First-principles data

With r²SCAN, we obtain for the (10-14) surface of SrSn2Bi [R-3m] a work function of 3.9 eV.